transition-state theory on optB88-vdW//r2SCAN+rVV10 gives H2 adsorbed on amorphous HfO2 with 6.7 OH per nm², carrying the product of O-H* + Ru(dmpd)2 → O-Ru(dmpd)* + Hdmpd (1.19 nm² cell, gas at 10 Pa) (remark: not checked against measurements; one patch of a glass that a learned potential made; the precursor's own reaction is doubtful) a base-10 logarithm of the equilibrium fractional coverage of the intact adsorbate at 250 °C, without reactions of -8.4. transition-state theory on optB88-vdW//r2SCAN+rVV10 gives bis(cyclopentadienyl)ruthenium adsorbed on a full inhibitor layer of ethanol (bound by EtOH → C2H5O* + ½ H2; 5.7 per nm²) on clean Ru(0001) surface (1.57 nm² supercell, gas pressure 10 Pa) (remark: not checked against measurements; with estimated vibrations) a base-10 logarithm of the equilibrium fractional coverage of the intact adsorbate at 250 °C, without reactions of -6.9. transition-state theory on r2SCAN+rVV10 predicts that HfCl4 adsorbed on a full inhibitor layer of 3-hexyne (bound by hexyne + H* → C6H11*; 3.1 per nm²) on TiN(111) capped by 1 ML O in the next-layer N positions, with one in three O bearing H (1.62 nm² supercell, gas pressure 10 Pa) (remark: not checked against measurements; with estimated vibrations) has a base-10 logarithm of the equilibrium fractional coverage of the intact adsorbate at 250 °C, without reactions of -9.2. transition-state theory on optB88-vdW//r2SCAN+rVV10 predicts that H2 adsorbed on a full inhibitor layer of butanoic acid (bound by nPrCOOH + OH* → C4H7O2* + H2O; 0.7 per nm²) on methylated a-SiO<sub>2</sub> slab modeling SiOCH, bearing 2.8 Si-CH<sub>3</sub> groups and 1.4 OH groups per nm² (1.45 nm² supercell, gas pressure 10 Pa) (remark: r2SCAN+rVV10 missed its lab check on layers' densities and losses; one patch of a glass that a learned potential made; the slab may have a lower form) has a base-10 logarithm of the equilibrium fractional coverage of the intact adsorbate at 250 °C, without reactions of -6.3. transition-state theory on r2SCAN+rVV10 predicts that bis(ethylcyclopentadienyl)ruthenium adsorbed on a full inhibitor layer of imidazole (bound by imidazole → C3H3N2* + ½ H2; 6.1 per nm²) on bare Cu(111) (1.48 nm² cell, gas at 10 Pa) (remark: not checked against measurements; with estimated vibrations) has a base-10 logarithm of the equilibrium fractional coverage of the intact adsorbate at 250 °C, without reactions of -8.6. transition-state theory on optB88-vdW//r2SCAN+rVV10 gives MoF6 adsorbed on a full inhibitor layer of butylphosphonic acid (bound by BuPO3H2 → PC4H10O3* + ½ H2; 5.4 per nm²), less one molecule per cell, on clean W(110) surface (1.48 nm² supercell, gas pressure 10 Pa) (remark: not checked against measurements; the reference layer relaxed to a lower form; with estimated vibrations) a base-10 logarithm of the equilibrium fractional coverage of the intact adsorbate at 400 °C, without reactions of 0.0. transition-state theory on r2SCAN+rVV10 gives WOCl4 adsorbed on a full inhibitor layer of (dimethylamino)trimethylsilane (bound by SiMe3(NMe2) + H* → SiC3H9* + C2H7N; 2.7 per nm²) on amorphous Al<sub>2</sub>O<sub>3</sub> with 7.2 OH per 100 Å² of surface (1.11 nm² supercell, gas pressure 10 Pa) (remark: not checked against measurements; one patch of a glass that a learned potential made; the slab has a lower form; with estimated vibrations) a base-10 logarithm of the equilibrium fractional coverage of the intact adsorbate at 400 °C, without reactions of -8.5.